{"formula": "Mo3Nb3C4", "sg": "P4mm", "case": "-1.6% biaxial strain in the (001) plane", "xc": "DFT-r2SCAN", "lattice parameter a [Å]": 3.083, "lattice parameter c [Å]": 12.66, "ρ_calc [g cm⁻³]": 8.480, "mean nearest-neighbor separation [Å]": 2.123, "shortest Nb–X distance (X in the first shell) [Å]": 2.135, "largest Nb–ligand distance in the first coordination shell [Å]": 2.180}